DFT results

Within DD-PBE0 on HSE06 geometries, the Se_Si-Pt_Si complex in Si (charge 0, spin 1, about C3v symmetry) (remark: the ground state is unsure; sensitive to the k-mesh) is found to have a total spin population on the Pt atoms of 0.45 electrons, a total spin population on the Se atoms of 0.04 electrons and a total spin population on the Si atoms of 1.52 electrons.